Q: What does HSE06-D3(BJ)//r2SCAN+rVV10 with a CCSD(T) cluster correction give for the etch step (*O)3SiF + HF(g) + NH3(g) → (*O)2SiF2 + *OH + NH3(g) (HF breaking the Si-O back bond, with NH3 as the proton's relay) on SiO₂ (amorphous, free surface OH: 1.4 nm⁻²) (at the Si that starts bonded to F at 1.58, O at 1.63, O at 1.63 and O at 1.65 Å, whose 1.65 Å bond breaks, 1.45 nm² cell) (remark: not checked against measurements; one patch of a glass that a learned potential made; one site of one small amorphous model; the surface is metastable, as it has a lower form)?
A: The total adsorption energy of the two co-adsorbed reactants (negative for exothermic adsorption) is -1.04 eV, the net energy change from isolated reactants to isolated products is -2.00 eV, the reaction energy ΔEr (free reactants to adsorbed products, desorption excluded) is -2.53 eV and the energy required to desorb the volatile reaction product is 0.53 eV.